First-principles data

According to LAK, AuNi5Sn2 (I4/mmm) (remark: doubtful: the average over energy may be far from the value at the Fermi level itself, and can even change the other way) has a density of states within about 0.2 eV of the Fermi level of 0.550 states/eV per atom.

According to DFT-PBEsol, ordered Ga0.75Al0.25P (No. 25) has a formation energy of -0.45 eV per atom.

At the optB88-vdW level, ordered AgGe2Sb2.5As0.5 (No. 8) (remark: doubtful: it includes the strain energy of another functional's geometry) shows a formation energy of 0.13 eV per atom.

At the DFT-HSE06 level, ZnIn2S2Se2 (No. 1) (under 4 GPa pressure) shows a calculated band gap of 2.26 eV.

According to DFT (LDA), CaTiF6 (Fm-3m) has a static dielectric constant of 6.2.

At the RPA@r2SCAN level, NaLaS2 (No. 166) shows a formation energy of -2.15 eV per atom.

According to vdW-DF-cx, AuAgSn4 (P2/m) has a density of states within about 0.2 eV of the Fermi level of 0.423 states/eV per atom.

According to DFT (LDA), InGa2P2Sb (No. 8) (remark: doubtful: it includes the strain energy of another functional's geometry) has a formation energy of -0.23 eV per atom.

At the DFT-HSE06 level, Bi3Sb2Se (No. 164) shows a calculated band gap of 0.00 eV.

According to rVV10, Hf3PtSe8 (P-3m1) has a lowest optical phonon at the zone centre (negative if imaginary) of 15.69 cm⁻¹.

According to DFT (LDA), ordered Sn0.25Si0.25Ge0.5 (No. 156) has a volume of 23.8 Å³ per atom.

At the DFT-r2SCAN level, Ba2PbGeO6 (P21) shows a static dielectric constant of 11.4.

At the DFT-PBEsol level, AgCuAl2Te4 (No. 121) shows an electron effective mass of 0.09 electron masses.

At the DFT (LDA) level, Cr4NiGaS8 (No. 216) shows a magnetic moment of 0.77 μB per atom.

According to SevenNet-0 (machine-learned potential), Cs2Ti2O5 (C2/m) has a volume of 18.8 Å³ per atom.

At the PET-MAD-S 1.6 (machine-learned potential) level, SnGeSi4 (No. 156) (+0.8% uniaxial deformation along [0001]) shows a lowest optical phonon at the zone centre (negative if imaginary) of 38.60 cm⁻¹.

According to SCAN, Mg2Cu6C (Fm-3m) (remark: doubtful) has a density of states within about 0.2 eV of the Fermi level of 0.312 states/eV per atom.

According to AM05, ordered Ba0.5Sr0.5PtGaSn2 (No. 38) has a volume of 24.1 Å³ per atom.

At the PET-OMat-S (machine-learned potential) level, ScNb2Zn6 (No. 191) shows a shear modulus (Hill average) of 59.62 GPa, a Young's modulus (Hill average) of 151.2 GPa, an elastic constant C11 of 206.8 GPa, an elastic constant C12 of 52.79 GPa, an elastic constant C13 of 82.42 GPa and an elastic constant C33 of 135.6 GPa.

At the DFT-r2SCAN level, CoPdAg2In (P3m1) (+2.4% biaxial strain in the (0001) plane) shows a lowest optical phonon at the zone centre (negative if imaginary) of 82.11 cm⁻¹.

According to DFT-r2SCAN, SrAu2Al (No. 166) has a density of states within about 0.2 eV of the Fermi level of 0.410 states/eV per atom, a mean Fermi velocity of 8.114 10⁵ m/s, a Drude plasma energy (mean over directions) of 6.083 eV, a Drude plasma energy (in the basal plane) of 7.239 eV, a resistivity times mean free path, ρλ (mean over directions) of 13.16 10⁻¹⁶ Ω m² and a resistivity times mean free path, ρλ (in the basal plane) of 9.496 10⁻¹⁶ Ω m².

At the DFT-PBEsol level, Sc5InAlN7 (No. 160) shows a formation energy of -1.59 eV per atom.

According to DFT-PBEsol, CdGa4Bi4S (No. 160) has a volume of 30.3 Å³ per atom.

At the DFT-PBEsol level, MgYInSiO6 (R3) shows a bulk modulus of 167 GPa.